First-principles data

Tungsten incorporated on the hafnium sublattice (WHf) in polar orthorhombic hafnium oxide (No. 29) (charge -1, spin 3/2, about C1 symmetry, nucleus: W with 6 O at 2.07 to 2.23 Å, part of the defect and with the most spin) was studied in DFT-HSE06 (remark: transition-metal guests' couplings missed their lab check; much of the isotropic part may be the PAW potential's error; the PAW potential made test molecules' isotropic parts too large; the electron may be partly the host's own; the orbital term is left out, and may be large; the isotropic part lacks core polarization; in a test radical the isotropic part was over 25% off the all-electron value), where its ¹⁸³W isotropic hyperfine coupling constant equals -154 MHz. The tungsten–gallium complex (WHf–GaHf) in ordered Hf0.5Zr0.5O2 (No. 7) (polar orthorhombic phase, Hf and Zr in alternate (001) planes, charge -1, spin 1, about C1 symmetry, nucleus: W with 7 O at 1.99 to 2.30 Å, part of the defect and with the most spin) was studied in PBEsol on HSE06 geometries (remark: transition-metal guests' couplings missed their lab check; much of the isotropic part may be the PAW potential's error; the PAW potential made test molecules' isotropic parts too large; the orbital term is left out, and may be large; the isotropic part lacks core polarization), where its ¹⁸³W isotropic hyperfine coupling constant equals -111 MHz. Tungsten incorporated on the gallium sublattice (WGa) in hexagonal gallium nitride (charge +2, spin 1/2, about Cs symmetry, nucleus: W with 4 N at 1.91 to 1.94 Å, part of the defect and with the most spin) was studied in DFT-HSE06 (remark: transition-metal guests' couplings missed their lab check; much of the isotropic part may be the PAW potential's error; the PAW potential made test molecules' isotropic parts too large; the orbital term is left out, and may be large; the isotropic part lacks core polarization; in a test radical the isotropic part was over 25% off the all-electron value), where its ¹⁸³W isotropic hyperfine coupling constant equals -120 MHz.